Simulation summary

HISS gives the (010) surface plane of monoclinic RbCaBrI2 (P21/m) (9.2 Å film) (remark: doubtful: it includes the strain energy of another functional's geometry) a surface energy of 0.17 J/m².